transition-state theory on r²SCAN+rVV10 (no better than guessing on published processes) gives the initial uptake of MoCl5 with no inhibitor on uncovered TiN(100) compared with amorphous SiO₂ having an OH density of 4.1 nm⁻² (precursor partial pressure 10 Pa) (remark: this method missed its lab check on sticking probabilities; first steps on ideal surfaces, not a film's selectivity; one patch of a glass that a learned potential made; the slab has a lower form; this approach missed its lab check on selectivity; uptake on SiO2 may be too low; uptake on TiN(100) may be too high) a log₁₀ of the uptake-rate ratio of TiN(100) to SiO₂ at 250 °C of 1.0, a log₁₀ of the uptake-rate ratio of TiN(100) to SiO₂ at 400 °C of 1.8 and a log₁₀ of the uptake-rate ratio of TiN(100) to SiO₂ at 550 °C of 2.2.